Simulation summary

At the DFT-r2SCAN level, a free-standing 1.19 nm thick (111) film of cubic Ag in Fm-3m, no. 225 (slab of 5 atomic layers, ordered N adlayer (6.9 atoms/nm²) on the top surface, 300 K, transport along [10-1]) (remark: not checked against measurements; magnetic here, unlike the bulk, perhaps spuriously; functionals differ widely on its moments; the adsorbed layer is unstable against desorbing as molecules) shows a ballistic conductance per unit width for a Fermi level shift of -0.2 eV of 7.99 G₀/nm, a ballistic conductance per unit width for a Fermi level shift of -0.1 eV of 7.85 G₀/nm, a ballistic conductance per unit width for a Fermi level shift of +0.1 eV of 8.84 G₀/nm and a ballistic conductance per unit width for a Fermi level shift of +0.2 eV of 8.84 G₀/nm.
According to PBEsol on r²SCAN+rVV10 geometries, a vacuum-separated ZrO2 (001) slab containing 6 cation planes and constructed from the non-centrosymmetric orthorhombic structure (space group Pca2_1) (polar c axis, 1×2 cell, 2 OH⁻ on the P+ face and 2 H⁺ on the P− face, 2 Sc_Zr + 1 V_O per 53 Å² cell, Sc in the outermost cation layer of the P− face) (remark: not checked against measurements; sensitive to the arrangement of H) has a ΔE_vac(doped) − ΔE_vac(undoped) with ΔE_vac taken as positive minus negative polar face of 0.04 eV.
At the RPBE//rev-vdW-DF2 level, Cl loss from AlCl3* to give AlCl2* and Cl* on the Al-terminated (110) facet of Al3Ta already carrying 15.1 F adatoms per nm² (periodic surface cell of 1.4 square nanometres) (remark: the surface itself rearranges; counts from the reactant's rearranged layer; the search may have missed a lower arrangement of the layer; may include a further rebuilding of the surface; it binds differently on the clean surface) shows a TS energy shift, covered minus clean surface, gas-referenced of 0.61 eV.
At the HISS level, Ti substituting for Al in AlN (N↑ − N↓ equivalent to 0 μB at q = +1 and 1 μB at q = 0) (remark: this method missed its lab check) shows a (1+/0) charge transition level above the VBM of 3.68 eV and a (1+/0) charge transition level below the CBM of 2.94 eV.